We ran r²SCAN on cubic TaVTc2 [#225] and found that its hyperbolic window width ΔE is 0.00 eV, its chroma is 3, its CIE L* is 80, its a* value is 2, its CIE b* is -2 and its smallest principal plasma frequency ħω_p is 4.28 eV. We ran r²SCAN on trigonal Co2Ga3 [#164] and found that its hyperbolic window width ΔE is 0.00 eV, its chroma is 2, its CIE L* is 68, its a* value is 2, its CIE b* is 0.0 and its smallest principal plasma frequency ħω_p is 4.12 eV. We ran r²SCAN on hexagonal Zr8S [#193] and found that its hyperbolic window width ΔE is 0.00 eV, its chroma is 2, its CIE L* is 81, its a* value is 2, its CIE b* is -1 and its smallest principal plasma frequency ħω_p is 1.69 eV.